First-principles data

Formula	Space group	System	Functional	Result
β-GaS	P63/mmc	sheet, 1 layer	PBE+D3(BJ)	E_vac − E_CBM 3.70 eV
HgCd₂S₂Te	No. 156	-	Stillinger-Weber (force field)	volume 27.5 Å³/atom
Sc3AlO6	R3	-	GGA-PBEsol	theoretical density 3.987 g/cm3; average nearest-neighbor distance ⟨dNN⟩ 1.972 Å; unit-cell edge length a 5.193 Å; c lattice constant 13.79 Å; average bond length from Sc to its 6 closest atoms 2.120 Å
Nb₃ZrC₂N₂	No. 156	neutral hydrogen interstitial defect, 32-atom cell	r²SCAN	maximum atomic displacement in the host lattice 0.053 Å